{"formula": "monoclinic hafnium dioxide", "sg": "P2₁/c, No. 14", "case": "nearest-neighbor Va_O–Va_O pair, charge -3, spin 1/2, on the O site with 4 Hf at a mean 2.20 Å and the O site with 4 Hf at a mean 2.20 Å, about Ci symmetry, nucleus: Hf with 7 O at 2.06 to 2.26 Å, 3.37 Å from the atom with the most spin, mean of 2 alike", "xc": "HSE06", "remark": "hardly checked against measurements for such a metal; the orbital term is left out, and may be large; the isotropic part lacks core polarization", "Hf-177 isotropic HFCC [MHz]": 11.2, "dipolar ¹⁷⁷Hf hyperfine coupling constant T (A∥ = a_iso + 2T) [MHz]": -0.18}